Computed values

Q: What does DFT-r2SCAN give for a (10-10)-oriented surface of Hf$_{6}$AuAs$_{2}$ [P-62m] (t$_{film}$ = 6.4 Å)?
A: The γ$_{surf}$ is 1.76 J/m^2.

Task: estimate the DFT-HSE06 result for Li$_{4}$SeO$_{5}$ [C2/c].
Answer: calculated largest gap near E$_{F}$ 4.752 eV and calculated gap between the highest occupied and lowest unoccupied levels 4.752 eV

Q: What does DFT-PBEsol give for a (11-20)-oriented surface of BaPdAs [P-6m2] (t$_{film}$ = 8.6 Å)?
A: The γ$_{surf}$ is 0.89 J/m^2.

Task: estimate the DFT-PBEsol result for Ni-site Cu in Ir$_{4}$Ni [R-3m] (1/7 substitution).
Answer: N(E) within ~0.4 eV of E$_{F}$ 1.104 states/eV per atom

Task: estimate the HSE12s result for a (10-10)-oriented surface of LuAgTe$_{2}$ [P-3m1] (t$_{film}$ = 11.1 Å) (remark: doubtful: it includes the strain energy of another functional's geometry).
Answer: γ$_{surf}$ 0.48 J/m^2

Q: What does r²SCAN+rVV10 give for neutral antisite Co on the Sn sublattice in La$_{4}$CoSnBi [P2$_{1}$/m] (simulation box of 28 atoms)?
A: The N(E) within ~0.4 eV of E$_{F}$ is 0.620 states/eV per atom.

Q: What does rev-vdW-DF2 give for a neutral Ga vacancy defect (next to 1 In and 3 Se) in InGaSeTe [R3m] (simulation box of 32 atoms) (remark: doubtful: the moment doesn't fit the electron count, so bands are partly filled on this k-mesh)?
A: The net spin magnetisation per cell is 0.867 Bohr magnetons and the maximum spin magnetic moment on a single atom is 0.065 Bohr magnetons.

Q: What does HSEsol give for a (100)-oriented surface of Bf-titanium monoboride (t$_{film}$ = 6.5 Å) (remark: doubtful: it includes the strain energy of another functional's geometry)?
A: The γ$_{surf}$ is 3.73 J/m^2.